* CuK₄NaO₂Se (space group P4/mmm, No. 123): r2SCAN+rVV10 shifted to the HSE06 gap refractive index at long wavelengths 1.76, electronic permittivity 3.10, refractive index at 589 nm 1.83, birefringence at long wavelengths 0.024, birefringence at 589 nm 0.033, onset of direct absorption at 1 per μm 3.15 eV
* F₆PdZr (space group Fm-3m, No. 225): r2SCAN shifted to the HSE06 gap refractive index at long wavelengths 1.49, electronic permittivity 2.22, refractive index at 589 nm 1.51, Abbe number 35, onset of direct absorption at 1 per μm 4.53 eV, computed onset above band gap 0.00 eV
* CdCl₄NaRb (space group P2₁/m, No. 11): r2SCAN+rVV10 shifted to the HSE06 gap refractive index at long wavelengths 1.64, electronic permittivity 2.69, refractive index at 589 nm 1.66, birefringence at long wavelengths 0.029, birefringence at 589 nm 0.031, Abbe number 41
* Co₅Mg₄O₁₈Te₃ (space group C2/c, No. 15): r2SCAN+U shifted to the HSE06 gap refractive index at long wavelengths 1.89, electronic permittivity 3.59, refractive index at 589 nm 1.93, birefringence at long wavelengths 0.035, birefringence at 589 nm 0.038, Abbe number 31
* C₅H₅CuN₃O₆ (space group C2/c, No. 15): r2SCAN+rVV10 shifted to the HSE06 gap refractive index at long wavelengths 1.71, electronic permittivity 2.94, refractive index at 589 nm 1.75, birefringence at long wavelengths 0.202, birefringence at 589 nm 0.221, Abbe number 27
* C₈H₁₅N₃O₂S (space group P-1, No. 2): r2SCAN+rVV10 shifted to the HSE06 gap refractive index at long wavelengths 1.75, electronic permittivity 3.05, refractive index at 589 nm 1.79, birefringence at long wavelengths 0.295, birefringence at 589 nm 0.342, Abbe number 23
* ClINbSe₂ (space group P-1, No. 2): r2SCAN+rVV10 shifted to the HSE06 gap refractive index at long wavelengths 2.66, electronic permittivity 7.10, refractive index at 589 nm 2.96, birefringence at long wavelengths 0.285, birefringence at 589 nm 0.410, onset of direct absorption at 1 per μm 2.00 eV
* NiTaO4 (space group P2/c): r2SCAN+U shifted to the HSE06 gap refractive index at long wavelengths 2.77, electronic permittivity 7.65, refractive index at 589 nm 3.61, birefringence at long wavelengths 0.614, birefringence at 589 nm 1.052, onset of direct absorption at 1 per μm 1.90 eV
* Be₂Cs₃O₆Pa (space group P-3m1, No. 164): r2SCAN shifted to the HSE06 gap refractive index at long wavelengths 1.80, electronic permittivity 3.24, refractive index at 589 nm 1.83, birefringence at long wavelengths 0.008, birefringence at 589 nm 0.010, Abbe number 38
* Li2SrPbO4 (space group I-42m): r2SCAN shifted to the HSE06 gap refractive index at long wavelengths 1.99, electronic permittivity 3.97, refractive index at 589 nm 2.09, birefringence at long wavelengths 0.025, birefringence at 589 nm 0.023, Abbe number 12
* BN (boron nitride) (space group F-43m, No. 216): r2SCAN shifted to the HSE06 gap refractive index at long wavelengths 2.05, electronic permittivity 4.19, refractive index at 589 nm 2.06, Abbe number 94, onset of direct absorption at 1 per μm 10.59 eV, computed onset above band gap 4.80 eV [measured: refractive index 2.117 (zincblende, nominally at 540-590 nm), electronic permittivity 4.46 (zincblende, 300 K)]
* O₇W₂Y₂ (space group C2/m, No. 12): r2SCAN+U shifted to the HSE06 gap refractive index at long wavelengths 2.35, electronic permittivity 5.50, refractive index at 589 nm 2.19, birefringence at long wavelengths 0.059, birefringence at 589 nm 0.292, onset of direct absorption at 1 per μm 1.19 eV
* Cu4MnSi2S7 (space group C2): r2SCAN shifted to the HSE06 gap refractive index at long wavelengths 2.56, electronic permittivity 6.54, refractive index at 589 nm 2.73, birefringence at long wavelengths 0.027, birefringence at 589 nm 0.052, onset of direct absorption at 1 per μm 2.73 eV
* CaF₉Rb₃V₂ (space group P-3m1, No. 164): r2SCAN+U shifted to the HSE06 gap refractive index at long wavelengths 1.51, electronic permittivity 2.28, refractive index at 589 nm 1.52, birefringence at long wavelengths 0.001, birefringence at 589 nm 0.001, Abbe number 75
* BaF₇MgW (space group P2₁/c, No. 14): r2SCAN+U shifted to the HSE06 gap refractive index at long wavelengths 1.58, electronic permittivity 2.50, refractive index at 589 nm 1.59, birefringence at long wavelengths 0.008, birefringence at 589 nm 0.009, Abbe number 67
* AgBF₆Pb (space group P1, No. 1): r2SCAN shifted to the HSE06 gap + SOC refractive index at long wavelengths 1.60, electronic permittivity 2.56, refractive index at 589 nm 1.62, birefringence at long wavelengths 0.039, birefringence at 589 nm 0.045, Abbe number 42